Crystal, Case, Method, Remark, Effective correlation energy U [eV]
N on O's site in amorphous InGaZnO4 of low density (4.75 g/cm³), "at an O site originally bonded to Ga at 1.83 Å, Zn at 2.00 Å, In at 2.06 Å", HSE06 (relaxed in HSE06), "a learned potential made the glass; not checked against measurements, and a related check on crystals missed; one site in one model", 0.88